Calculated properties

Q: What does PBE give for ordered CdS0.5Se0.5 (P3m1) (remark: doubtful)?
A: The average ε_∞ is 7.148.

Q: What does PBE give for CuS2 (copper disulfide) (Pnnm) (+1.5% uniaxial deformation along [100])?
A: The a-axis lattice constant is 4.790 Å, the b is 5.816 Å, the length of lattice vector c is 3.617 Å, the ρ_calc is 4.207 g/cm^3, the average nearest-neighbor distance is 2.171 Å and the shortest S nearest-neighbour distance is 2.036 Å.
In the lab, unstrained CuS2 (pyrite type, Pa-3) shows a density of 4.24 g/cm³.

Q: What does MACE-MPA-0 (machine-learned potential) give for Sm2TiAlO6 (P4/mmm) (3 GPa)?
A: The V/N is 11 Å³ per atom.

Task: estimate the r2SCAN result for bcc indium.
Answer: N(E) within ~0.2 eV of E_F 0.459 states/eV per atom, mean Fermi velocity ⟨v_F⟩ 15.49 10⁵ m/s, elastic stiffness coefficient c11 36.60 GPa, elastic stiffness coefficient c12 43.04 GPa and elastic stiffness coefficient c44 6.18 GPa

Task: estimate the PBE result for CaRh2O4 (Fd-3m) (sheared by +1.5% between the [001] and [110] axes) (remark: doubtful).
Answer: directionally averaged hole effective mass (harmonic mean) 2.304 mₑ

Task: estimate the PBEsol+U result for CuZn5O6 (Cm) (remark: doubtful).
Answer: N(E) within ~0.4 eV of E_F 0.168 states/eV per atom and degree of spin polarisation around E_F -84.53 %

Task: estimate the LDA result for PtPdSe4 (P2_1/c) (remark: doubtful: it includes the strain energy of another functional's geometry).
Answer: formation energy per atom -0.2 eV atom⁻¹

Task: estimate the rigid-ion Morse (force field) result for SnGeSi2O8 (Imm2) ((100) plane strained biaxially by -1.2%).
Answer: V/N 9 Å³ per atom